(101)-oriented cubic spinel NiRh$_2$O$_4$ surface, on: cation / r²SCAN+U / adsorption energy of NH3 on a metal or metalloid ion -1.57 eV
(0001)-oriented rhombohedral NdSb$_5$O$_{12}$ surface (R$\bar{3}$m, no. 166), on: cation / r²SCAN / adsorption energy of NH3 on a metal or metalloid ion -0.72 eV
(100)-oriented monoclinic LaMoO$_4$Cl surface (Pc, no. 7), on: cation / r²SCAN / adsorption energy of NH3 on a metal or metalloid ion -1.13 eV
(100)-oriented triclinic ScSb$_5$O$_{14}$ surface (P$\bar{1}$, no. 2), on: cation / r²SCAN / adsorption energy of NH3 on a metal or metalloid ion -1.59 eV
(110)-oriented tetragonal MnTi$_2$O$_6$ surface (P4$_2$/mnm, no. 136), on: cation, u: Mn 0.8 / r²SCAN+U with 0.8 eV on Mn / adsorption energy of NH3 on a metal or metalloid ion -1.73 eV
(110)-oriented orthorhombic Li$_2$GaRhTi$_2$O$_8$ surface (Cmc2$_1$, no. 36) / r²SCAN / adsorption energy of NH3 on a metal or metalloid ion -1.34 eV
HfTiO4 (Pca21), (100) surface / r²SCAN / adsorption energy of NH3 on a metal or metalloid ion -1.61 eV
(031)-oriented monoclinic YRhMoO$_6$ surface (P2$_1$/c, no. 14) / r²SCAN / adsorption energy of NH3 on a metal or metalloid ion -2.16 eV
(110)-oriented triclinic LiHgAl$_3$Si$_3$O$_{12}$ surface (P$\bar{1}$, no. 2) / r²SCAN / adsorption energy of NH3 on a metal or metalloid ion -1.87 eV
(10$\bar{1}$4)-oriented ilmenite NiTiO$_3$ surface (R$\bar{3}$, no. 148), on: cation / r²SCAN+U / adsorption energy of NH3 on a metal or metalloid ion -1.20 eV